First-principles data

* tetragonal AgI4In (space group I-4, #82): r²SCAN average volume per atom 43 A^3/atom